DFT results

crystal; space group; case; theory; lowest optical phonon frequency at Γ (imaginary shown as negative) [cm-1]; relative permittivity ε_r (electronic contribution, averaged over directions); zero-frequency electronic refractive index (directional average)
TiGeO4; P21/c; on the lattice of SnGeO4; PBE; -160.1; 6.750; 2.598